Simulation summary

r2SCAN+rVV10 gives an N atom (in NO; bonded to O, and to C of the surface) of reacted NO (turned into CH3NO (with CH3 from the slab, on Si)) on amorphous SiO2 with 4.1 Si-CH3 per nm² (coverage 0.69 per nm²) (remark: one small patch, and a learned potential made the glass; other products may be lower) a nitrogen–oxygen bond length of 1.39 angstrom, a N–C(surf) bond length of 1.44 angstrom and a Δz above the uppermost heavy atom of the adsorbate-free surface of -0.7 angstrom.

r2SCAN predicts that a defect pair of N substituting for O and Y substituting for Hf in HfZrO4 in Pc (polar orthorhombic phase, alternating Hf and Zr (001) planes, 0 charge state, 3-fold coordinated O site, C1 symmetry) has a nitrogen–oxygen bond distance in the defect center of 1.531 angstrom and a total spin moment m_spin of 0 μB.